DFT results

Sn2GeSi (I-42d, #122) / hybrid DFT (HSE06) / computed E_gap 0.59 eV